Computed values

When ordered W$_{0.25}$Mo$_{0.75}$Te$_{2}$ in Imm2 is calculated with DFT (LDA), the m$_{h}$* (harmonic average over directions) is 1.375 m_0.
When InGa$_{2}$N$_{3}$ in Cm ((001) plane strained biaxially by +1.5%) is calculated with DFT-PBEsol, the m$_{h}$* (harmonic average over directions) is 0.266 m_0, the strain energy is 5.713 meV per atom and the direction-averaged in-plane stress σ$_{ip}$ (positive for tension) is 4.826 GPa.
When SnSiSSe$_{3}$ in P3m1 is calculated with rev-vdW-DF2, the m$_{h}$* (harmonic average over directions) is 0.482 m_0.
We ran DFT-PBE on Cs4HFBr2 in Cmmm (-1.2% biaxial strain in the (010) plane) (remark: doubtful) and found that its m$_{h}$* (harmonic average over directions) is 6.150 m_0.
When SnGe$_{4}$Si$_{7}$ in Cm is calculated with DFT (LDA) (remark: doubtful: the gap is so narrow that the bands may be inverted), the m$_{h}$* (harmonic average over directions) is 0.153 m_0.
When ordered Mg$_{0.75}$Cd$_{0.25}$O in Pm$\bar{3}$m ((001) biaxial strain, ε$_{∥}$ = +2%, ε$_{⊥}$ = 0) is calculated with BLYP (remark: doubtful), the m$_{h}$* (harmonic average over directions) is 0.685 m_0.
We ran DFT-PBE on HfWO$_{5}$ in I4mm (same cell size and shape as TiWO$_{5}$) (remark: doubtful) and found that its m$_{h}$* (harmonic average over directions) is 1.548 m_0.
We ran WC on B$_{2}$NP in R3m and found that its m$_{h}$* (harmonic average over directions) is 0.301 m_0.
We ran DFT-PBEsol on In$_{5}$Cl$_{9}$ in R$\bar{3}$c ((0001) plane strained biaxially by +1.2%) (remark: doubtful) and found that its m$_{h}$* (harmonic average over directions) is 2.988 m_0.
We ran DFT-r2SCAN on tetragonal BiOBr in P4/nmm (+2.4% biaxial strain in the (001) plane, other dimensions held) and found that its m$_{h}$* (harmonic average over directions) is 1.181 m_0.
When Cd$_{5}$HgTe$_{6}$ in P3m1 is calculated with DFT-PBE (remark: doubtful: the gap is so narrow that the bands may be inverted), the m$_{h}$* (harmonic average over directions) is 0.080 m_0.
When In$_{2}$GaAlO$_{6}$ in P$\bar{6}$m2 (sheared by +3% between the [0001] and [11$\bar{2}$0] axes) is calculated with PW91 (remark: doubtful), the m$_{h}$* (harmonic average over directions) is 1.764 m_0.
When KTaO$_{3}$ in Pm$\bar{3}$m is calculated with optB88-vdW (remark: doubtful), the m$_{h}$* (harmonic average over directions) is 1.530 m_0.
When AlB$_{7}$N$_{8}$ in P$\bar{6}$m2 (pressure: 6 GPa) is calculated with PBE+D3(BJ), the m$_{h}$* (harmonic average over directions) is 1.361 m_0.
We ran DFT-PBE on ordered Ga$_{0.75}$Al$_{0.25}$N in Amm2 (uniaxial strain ε = -1% along [010]) and found that its m$_{h}$* (harmonic average over directions) is 0.469 m_0.
When Li$_{6}$TeO$_{6}$ in R$\bar{3}$ is calculated with DFT-PBE (remark: doubtful), the m$_{h}$* (harmonic average over directions) is 5.774 m_0.
We ran PBE+U on CaSrTi$_{2}$O$_{6}$ in P4mm (remark: doubtful) and found that its m$_{h}$* (harmonic average over directions) is 1.422 m_0.
We ran SCAN on ordered Hf$_{0.75}$Zr$_{0.25}$O$_{2}$ in P1 ((001) plane strained biaxially by +0.75%) and found that its m$_{h}$* (harmonic average over directions) is 1.829 m_0.
We ran PW91 on ferroelectric LiTaO$_{3}$ (remark: doubtful) and found that its m$_{h}$* (harmonic average over directions) is 1.977 m_0.
We ran DFT-r2SCAN on BaSrTi$_{2}$O$_{6}$ in P4/mmm (remark: doubtful) and found that its m$_{h}$* (harmonic average over directions) is 1.168 m_0.
When ordered In$_{0.25}$Al$_{0.75}$As in P$\bar{4}$3m is calculated with RPBE, the m$_{h}$* (harmonic average over directions) is 0.196 m_0.
We ran DFT-PBE on RbO$_{4}$Cl in F$\bar{4}$3m ((001) plane strained biaxially by -1.2%) (remark: doubtful) and found that its m$_{h}$* (harmonic average over directions) is 3.255 m_0.
When AlTaO$_{4}$ in Cm (same cell size and shape as VTaO$_{4}$) is calculated with DFT-r2SCAN (remark: doubtful), the m$_{h}$* (harmonic average over directions) is 1.325 m_0.
We ran DFT-PBEsol on Sc$_{2}$InAlN$_{4}$ in P3m1 and found that its m$_{h}$* (harmonic average over directions) is 0.614 m_0, its modulus of rigidity (Hill average) is 49.81 GPa, its polycrystalline Young's modulus (Hill) is 134.4 GPa, its single-crystal elastic constant C11 is 239.7 GPa and its single-crystal elastic constant C12 is 128.7 GPa.